Calculated properties

rutile HfO₂ by DFT (PBEsol) (remark: doubtful) → total energy relative to the CaF₂-type structure -18.34 meV/atom